DFT results

Crystal  Space group  Method  Remark  Mean Fermi velocity ⟨v_F⟩ [10⁵ m/s]
CdSb2  P-3m1  OFR2  doubtful  8.039
anti-CdCl2-type diyttrium carbide  -  HSE06  -  2.260
ScRu2Bi  Fm-3m  PBEsol  doubtful  2.576
Cu3Au-type MnPd3  -  LDA  doubtful  2.686
Ti3Te  Pm-3m  r2SCAN  doubtful  2.518
CaY2Ru  P4/mmm  rev-vdW-DF2  doubtful  2.709
TaNb2Al  P4/mmm  LDA  doubtful  3.400
BaSrPt  P3m1  r2SCAN-L  doubtful  3.949
AsP  P2/m  rVV10  doubtful  4.715
TiIn  Pmma  HSE06  doubtful  3.359
Ba2PtGa  R3m  HISS  doubtful  2.976
Au2SnBi  P-6m2  r2SCAN  doubtful  8.234